Calculated properties

1. intermetallic Nb4W2Mo3 in P-3m1, #164, -1% biaxial strain in the (0001) plane: r²SCAN lattice constant a 4.498 Å, lattice constant c 8.489 Å, density 11.47 g/cm³, mean distance to the nearest neighbour 2.744 Å, shortest distance from W to its first shell of neighbours 2.737 Å, longest distance from W to its first shell of neighbours 2.867 Å
2. intermetallic Ba8Cd3Cu3Zn2 in P1, #1: r²SCAN+D3(BJ)-ATM density of states within about 0.4 eV of the Fermi level 0.894 states/eV per atom
3. Ti3V2N4 in C2/m, at 16 GPa: HISS density of states within about 0.2 eV of the Fermi level 0.135 states/eV per atom
4. intermetallic Au3Cu in Pmmn, #59: r²SCAN lattice constant a 4.692 Å, lattice constant b 5.593 Å, lattice constant c 4.932 Å, density 16.79 g/cm³, mean distance to the nearest neighbour 2.786 Å, shortest distance from Cu to its first shell of neighbours 2.797 Å